Calculated properties

At the r2SCAN+U+rVV10 level, KAgFeCl5 in C2/c shows a magnetic moment of 0.0 μB/atom.